First-principles data

The O primary knock-on atom (PKA) in disilicon dinitride oxide (sinoite structure, axes c < b < a, bonded to 2 Si, 200-atom cell at 0 K, kicked about 3° off [010], 74° from pointing at a bonded neighbour, on a line that passes 1.6 Å from the Si atom 0.4 Å ahead) was studied in r²SCAN molecular dynamics (remark: this method missed its lab check in oxides; from the kinematics of one head-on collision with a free atom), where its threshold Xe ion energy for any lasting displacement damage equals 46.5 eV and its knock-on threshold Eth (incident electron energy, any stable defect) equals 118 keV.